Formula, Space group, Case, Theory, Result
triclinic SrV2P4O14, P-1, "substitutional Sb impurity at the P site (site 1 of 2), 1 in 8", DFT-PBEsol, ΔE_sub 5.05 eV
cubic Ta4SiSe8, F-43m, "substitutional Bi impurity at the Si site, 1 in 4", DFT-HSE06, D(E) averaged from about 0.4 eV below to about 0.4 eV above EF 0.453 states/eV per atom
tetragonal ordered RbMg0.5Cd0.5F3, P4/mmm, "substitutional Cl impurity at the F site (next to 2 Cd), 1 in 18", SevenNet-l3i5+D3(BJ) (machine-learned potential), ΔE_sub 2.41 eV
BaPt2CuGa4, R-3m, "(10-10) surface, 3.7 Å film", DFT-HSE06, theoretical E_gap 0.00 eV